| compound | symmetry | case | method | remark | result |
|---|---|---|---|---|---|
| amorphous In-Ga-Zn oxide (In:Ga:Zn = 1:1:4) | - | Zn atom (bonded to 4 O; 3.91 Å from the defect) at interstitial H (charge -1; as a hydroxyl; nearest metals Zn at 2.4 Å, Ga at 2.6 Å, Zn at 2.6 Å, Ga at 2.7 Å and Zn at 2.8 Å) | HSE06 on r²SCAN geometries | such values missed their lab check; a learned potential made the glass; the structure isn't a minimum in HSE06; it may ionize in a larger cell; metals trap two of the electrons, and in HSE06 such forms are almost never as stable as charge +1; includes a lasting rearrangement of the glass | C_Q (e²qQ/h) of ⁶⁷Zn 35.2 MHz |
| SiO2 | P3_121, trigonal | trigonal α-quartz lattice, stretched along [2-1-10], other strains unconstrained | r²SCAN | past the first instability in r2SCAN | true tensile stress at 27.5% strain 37.6 GPa |
| fluorinated wz-ZnO(10-10) (11.9 F/nm²) with adsorbed MoCl5 | - | molecularly adsorbed at 0.75 per nm² | r²SCAN+rVV10 | not checked against measurements; partly dissociated, with a bond stretched by over 18%; the surface is metastable, as it has a lower form; at best metastable, as a reacted form is lower in r2SCAN+rVV10; a bond of the surface opens | adsorption energy (negative if bound) -2.27 eV |
| amorphous Ga-Zn oxide (Ga:Zn = 1:2) | - | O atom (bonded to 1 Ga and 3 Zn; 2.86 Å from the defect) at an O vacancy (charge 0; the missing O was bonded to 1 Ga and 2 Zn; nearest metals Zn at 1.6 Å, Zn at 1.6 Å, Ga at 1.6 Å, Zn at 3.3 Å and Zn at 3.4 Å) | HSE06 on r²SCAN geometries | such values missed their lab check; a learned potential made the glass | ¹⁷O C_Q -3.06 MHz |
| amorphous indium-gallium oxide (2:1 In:Ga) | - | In atom (bonded to 5 O; 3.71 Å from the defect) at interstitial H (charge -1; as a hydroxyl; nearest metals In at 2.8 Å, In at 2.9 Å, Ga at 2.9 Å, In at 3.0 Å and In at 3.1 Å) | r²SCAN | not checked against measurements; a learned potential made the glass; metals trap two of the electrons, and in HSE06 such forms are almost never as stable as charge +1; includes a lasting rearrangement of the glass; without the cell's charged background, about 0.2 eV higher per unit of positive charge; with the core hole its sign may differ | In 1s binding energy shift in the initial-state approximation, relative to the In mean in the pristine film 0.29 eV; initial-state In 1s core-level shift (CLS) from the same atom's binding energy in the pristine structure 0.26 eV |
| Ag(111) surface carrying 4.6 adsorbed fluorine atoms per nm², with no termination before adsorption | - | cell area 0.86 nm² | r²SCAN+rVV10 | - | average Bader charge of added F at an fcc hollow site, bonded to 3 Ag -0.70 e; average distance between an added F atom in an fcc hollow and its 3 bonded Ag neighbors 2.280 Å |
| unsupported 6-cation-layer (100) slab cleaved from ferroelectric o-HfO2 (Pca21) | - | c is the polar axis, 1×2 cell, bare, 2 Lu substituting Hf plus 1 missing O per 51 Å² cell, in the film's middle layers | r²SCAN+rVV10 | not checked against measurements; the doped film is only metastable | average effective coordination number (ECN) of lutetium atoms 5.85; mean Lu bond distance 2.170 Å; avg. Lu partial charge (Bader) 2.09 e; minimum distance between lutetium atoms 3.70 Å; d_min(Lu–V_O) 2.16 Å; average change in bond vectors far from the dopants 0.12 Å |
| a single Pt adatom on Mg(0001) | - | - | r²SCAN+rVV10 | this method missed its lab check on metal adatoms; one such structure, met by chance | ΔE_ads relative to the free atom, after incorporation into or rearrangement of the surface -7.455 eV |
| OH⁻-induced Si–O bond scission in Si(CH3)F2–OSiH3 (low-k OSG cluster model) in aqueous solution | - | 3 additional explicit water molecules, 1 M etchant, associative mechanism | ωB97M-V/SMD//B3LYP-D4 | this method missed its lab check; the change with temperature is unreliable | Gibbs energy of activation at 80 °C taken as the largest increase from the reactants or any preceding minimum 51.7 kJ mol⁻¹; log10 of the Eyring rate constant per bond (s⁻¹) at 80 °C and 1 M etchant 5.2 |
| amorphous mixed oxide of indium, gallium and zinc in the atomic proportions 2:1:1 | - | O atom (bonded to 1 In, 1 Ga and 1 Zn; 2.93 Å from the defect) at an O vacancy with one H 2.3 Å away (charge -1; as H on metal; the missing O was bonded to 1 In and 2 Ga; the metals nearest to the vacant site are Ga at 1.7 Å, In at 1.7 Å, Ga at 2.2 Å, Zn at 3.2 Å and In at 3.2 Å) | LAK on r²SCAN geometries | such values missed their lab check; a learned potential made the glass; it may ionize in a larger cell; metals trap two of the electrons, and in HSE06 such forms are almost never as stable as charge +1 | ¹⁷O C_Q 5.53 MHz |
| amorphous Al2O3 on amorphous InGa3Zn2O8 | - | O atom (bonded to 3 Al at 1.77 to 1.84 Å; 3.1 Å from the defect's centre; 3.4 Å into the amorphous Al2O3 from the interface) at an O vacancy (charge 0; 1.2 Å into the amorphous Al2O3 from the interface) in a stack | PBEsol ΔSCF on HSE06 geometries | atoms' shifts narrowly missed their lab check; one small model of the interface; includes a wider rearrangement of the stack; atoms move off their sites | O 1s core-level shift with respect to the mean binding energy in the interior of a-Al2O3 without the defect 0.07 eV; initial-state O 1s CLS vs. the mean line of the defect-free a-Al2O3 interior 0.16 eV; final-state contribution to the O 1s core-level shift relative to the mean line inside defect-free amorphous Al2O3 -0.09 eV |
| 4H-SiC(000-1) with one H per top C atom, after an uptake of 6.1 HF nm⁻² | - | removal of one surface atom as CF4(g), cell area 0.98 nm² | r²SCAN+rVV10 | not checked against measurements; a rebuilt layer, which a real surface needn't reach; an upper bound; on the hexagonally stacked one of this polytype's two terraces | energy of removal at the most favourable site found, using surface ligands where any are needed 10.39 eV |
| hydroxylated m-HfO2(-111) with 2.3 terminal and 2.3 bridging OH groups per nm² | - | band of the symmetric N-C stretch of CH3 bonded to N (one mode per cell) at the reacting site after the step O-H* + SiMe2(NMe2)2 → O-SiMe2(NMe2)* + HNMe2, simulation cell of 1.3 nm² | rev-vdW-DF2 | the product may have lower forms | average length of the stretching bonds 1.491 Å |
| YAG (Y3Al5O12) | - | beryllium substituting for aluminum (BeAl), 24d Wyckoff site with 4 oxygen neighbors, average site–O distance 1.77 Å | HSE | a further charge may be stable; not checked against measurements | highest stable charge state 3 e; lower end of the stable charge-state range -1 e |
| Si0.5Ge0.5(100) 2×1 with a single F bonded to each dimer atom | - | etch step (*Ge)GeF3 + *Ge-F → *Ge + *Ge + GeF4(g) (GeF4 leaving, with a neighbour's F; once the site has reacted with 2 F2), cell area 1.22 nm² | r²SCAN+rVV10 | this method missed its lab check on desorption; one random arrangement of the alloy | ΔE to the separated products 1.66 eV; desorption energy of the product molecule 0.53 eV |
| NH3 adlayer on the Al/Cu-terminated (001) surface of η2-CuAl (axis setting b < c < a) | - | A = 1.23 nm² | rev-vdW-DF2 | - | work function of the adsorbate-covered surface at 6.5 per nm² 2.26 eV; mean atoms-in-molecules (Bader) net charge per adsorbate at 6.5 per square nanometre -0.23 e |
| otherwise bare GaP(110) surface with adsorbed acetylacetone enol | - | molecularly adsorbed at 0.80 per nm² | r²SCAN+rVV10 in VASP | this method missed its lab check | adsorption energy (negative if bound) -1.15 eV |
| Ta at the Σ5 (001) twist GB in fcc Cu | - | one solute per 0.64 nm² of boundary area | r²SCAN | only its sign was checked against measurements | solute-induced change in the work of separation per solute atom in the Rice-Wang model, solute staying where cleavage leaves it (negative = embrittling) 1.26 eV; areal change in separation energy caused by the solute, with no solute rearrangement to other sites on the fracture surface 0.32 J/m2 |
| reaction cyclo[CCHCHCHCH]* → CHCHCHCHC* on Si-terminated HfSi(210) (axes b < c < a) | - | - | RPBE//rev-vdW-DF2 | a much lower path may exist | barrier height from the adsorbed reactant to the transition state 1.93 eV |
| hafnon (HfSiO4) | - | rhenium substituting for hafnium (ReHf) | r²SCAN | - | shortest Re–O separation, defect charge 0 2.05 Å; off-center distance of the Re dopant, charge state 0 0.33 Å; shortest Re–O separation, defect charge -1 2.11 Å; off-center distance of the Re dopant, charge state -1 0.00 Å; shortest Re–O separation, defect charge -2 2.11 Å; off-center distance of the Re dopant, charge state -2 0.61 Å |
| Pt(111)/w-Al0.67Sc0.33N(0001)/Pt(111) capacitor in short circuit | - | 8 cation planes thick, ordered alloy with zigzag chains of the rarer cation, fcc Pt strained to fit the film, abrupt single-domain model, polarized from bottom to top, with one N vacancy in the outermost layer at the bottom interface, one per 55 Å², neutral cell, planes counted from the interface that the polarization points away from | r²SCAN+rVV10 | not checked against measurements | Bader charge averaged over the cations in cation plane 1 2.20 e; Bader charge averaged over the cations in cation plane 2 2.23 e; Bader charge averaged over the cations in cation plane 3 2.23 e; Bader charge averaged over the cations in cation plane 4 2.23 e; Bader charge averaged over the cations in cation plane 5 2.23 e; Bader charge averaged over the cations in cation plane 6 2.23 e |
| S diffusion along the fcc Ir Σ3[1-10](111) STGB | - | - | r²SCAN | this method missed its lab check; the defect probably lies lower away from the boundary | segregation energy referenced to the solute's lowest-energy site in bulk Ir (negative values favor segregation) -0.21 eV |
| a-InGaZnO4 terminated by OH at an areal density of 6.9 nm⁻² | - | gain peak (mostly the antisymmetric C-H stretch of CH3 bonded to Al) in the infrared difference spectrum (after less before, reacting groups only, field normal to the surface, 20 cm-1 line width) of the step O-H* + O-AlMe2* → (O)2AlMe* + CH4 (earlier: AlMe3 monomer binds at O-H and loses Me as CH4), simulation cell of 1.2 nm² | r²SCAN+rVV10 | not checked against measurements; one small patch, and a learned potential made the glass; noisy force constants; the product may have lower forms | gain in integrated IR intensity per cell, taken as that of one line of matching height 2.7 km/mol |
| Si(100)-(2×1), with one H on each dimer atom | - | Sb atom (in Cl2Sb; bonded to 2 Cl, and to Si of the surface) of the adsorbed product of the step Si-H* + SbCl3 → Si-SbCl2* + HCl, coverage 0.85 per nm² | r²SCAN ΔSCF on r²SCAN+rVV10 geometries | its lab check passed, but had no case like this; its calibration, in a metal, may not carry over; the product may have lower forms; less sure, as electrons probably drifted into a level that the hole pulls down | Sb 3d5/2 binding energy (referenced to the vacuum level of the adsorbate-free surface, calibrated to one measured line) 534.63 eV |
| Cd_BV_N in an unsupported honeycomb BN monolayer (h-BN) | - | - | r²SCAN+rVV10 + spin-orbit coupling | such values missed their lab check | (+/0) charge transition level above the VBM -0.51 eV; vacuum-aligned ε(+1/0) -6.55 eV; (0/-) charge transition level above the VBM 4.27 eV; vacuum-aligned ε(0/-1) -1.77 eV |
| B diffusion along the Σ11 (113)[1-10] symmetric tilt grain boundary in bcc Mo | - | - | RPBE | the same calculation in r2SCAN missed its lab check | energy penalty for substitutional occupancy by B relative to its most stable state there 1.35 eV; E(B_i) − E(most stable B state there) 0.00 eV |
| dissociation of adsorbed SiI3OH into adsorbed SiI3 and OH on Si-terminated hexagonal MoSi2(10-11) | - | - | harmonic transition-state theory on rev-vdW-DF2 | this method missed its lab check on barriers; the surface itself rearranges; an adsorbate has partly split | base-10 logarithm of the per-site reverse rate constant in s⁻¹ at 300 °C and unit coverages -4.3 |
| amorphous indium-gallium oxide (1:2 In:Ga) | - | O atom (bonded to 1 In and 2 Ga; 2.99 Å from the defect) at an O vacancy holding one H (charge -1; as H on metal; the missing O was bonded to 1 In and 2 Ga; nearest metals Ga at 1.7 Å, Ga at 1.9 Å, In at 2.2 Å, In at 3.2 Å and Ga at 3.5 Å) | r²SCAN | not checked against measurements; a learned potential made the glass; the structure isn't a minimum in HSE06; metals trap two of the electrons, and in HSE06 such forms are almost never as stable as charge +1; without the cell's charged background, about 0.2 eV higher per unit of positive charge; with the core hole its sign may differ | O 1s binding energy shift in the initial-state approximation, relative to the O mean in the pristine film -0.55 eV; initial-state O 1s core-level shift (CLS) from the same atom's binding energy in the pristine structure -0.03 eV |
| bulk crystalline SnF4 | I4/mmm | etch reaction SnF4(s) + 2 N2H4(g) → SnF4(N2H4)2(g) | HSE06-D3(BJ)//r²SCAN+rVV10 | only r2SCAN+rVV10 has a lab check's verdict | ΔE_overall per atom removed -0.81 eV |
| amorphous In-Ga-Zn oxide (In:Ga:Zn = 2:3:1) | - | O atom (neighbours Ga at 1.82 Å (which has 4 O), Ga at 1.91 Å (5 O), In at 2.17 Å (6 O)), defect-free, quenched sample 6 | r²SCAN | not checked against measurements; a learned potential made the glass | O 1s binding energy shift in the initial-state approximation, relative to the O mean in the pristine film -0.58 eV |
| HfZrO4 | Pc | La on Zr's site next to Ti on Hf's site, polar orthorhombic phase, Hf and Zr in alternate (001) planes, charge 0, spin 1/2, about C1 symmetry, nucleus: O with 2 Zr at 2.05 to 2.18 Å and 1 Hf at 2.11 Å, 2.62 Å from the atom with the most spin | HSE | a lower, rearranged state exists | smallest-magnitude principal value of the ¹⁷O hyperfine tensor 0.40 MHz; intermediate-magnitude principal value of the ¹⁷O hyperfine tensor 0.64 MHz; ¹⁷O principal hyperfine coupling constant (largest in magnitude) -21.6 MHz; core spin-polarisation contribution to A_iso(¹⁷O) 6.18 MHz |
| bimolecular gas-phase exchange SiHCl3 + BBr3 → SiBrCl3 + BHBr2 | - | - | ωB97M-V//ωB97X-D3(BJ) | not checked against measurements | Δ_rH(298 K) -19.0 kJ mol⁻¹; Gibbs free energy change for the reaction at 100 °C and 1 bar -21.5 kJ mol⁻¹; Gibbs free energy change for the reaction at 200 °C and 1 bar -22.1 kJ mol⁻¹; Gibbs free energy change for the reaction at 300 °C and 1 bar -22.7 kJ mol⁻¹; Gibbs free energy change for the reaction at 400 °C and 1 bar -23.3 kJ mol⁻¹ |